## hexagonal epsilon-NbN, P = 1.5 GPa
r²SCAN results
change in volume: -0.470 %

## gamma-GaSe (R3m), at 3 GPa
HSE06+D3 results
change in volume: -8.331 %

## NiBiNO (#129), P = 3 GPa
r²SCAN results
change in volume: -2.572 %

## BiF$_{3}$ (#194), P = 2.5 GPa
HSE results
change in volume: -1.884 %

## C8H4N2Se2 (P21/c), at 1.5 GPa
HSE06+D3 results
change in volume: -10.11 %

## Pt$_{3}$Cu$_{4}$ (#160), P = 3 GPa
r²SCAN results
change in volume: -1.392 %

## C$_{4}$Cl$_{3}$CoO$_{4}$Si (#146), P = 4.5 GPa
HSE06+D3 results
change in volume: -21.77 %

## HfSnTe4 (P-3m1), at p = 4 GPa
r²SCAN+D3(BJ) results
change in volume: -10.73 %

## SrFe$_{2}$Se$_{6}$ (#162), P = 1 GPa
GGA-PBEsol results
remark: doubtful: the cells may differ in a second way, such as a distortion that only some of them made, so their differences needn't come from the stated change
change in volume: -2.774 %

## Ti$_{6}$MnCo (#139), P = 3 GPa
r²SCAN results
change in volume: -2.049 %

## NaTiS$_{2}$ (#164), P = 15 GPa
r²SCAN results
change in volume: -14.60 %

## Zr5Ti3Co2Ag6 (I4mm), at 5 GPa
GGA-PBEsol results
change in volume: -3.786 %

## Pt$_{3}$Mn$_{4}$ (#146), P = 5 GPa
GGA-PBEsol results
remark: not the ground state; doubtful: the cells may be in different spin or electronic states, so their differences needn't come from the stated change
change in volume: -6.964 %

## In$_{6}$P$_{4}$AsSb (#156), P = 3 GPa
r²SCAN results
change in volume: -4.391 %

## beta-Nb$_{2}$C, P = 6 GPa
r²SCAN results
change in volume: -2.262 %

## Ta$_{2}$RuCo (#123), P = 12 GPa
GGA-PBEsol results
change in volume: -4.231 %